PET-OMAD-S (machine-learned potential) gives SnSi2N4 (No. 11) (remark: without LO-TO splitting) a top zone-centre optical mode of 998 cm-1.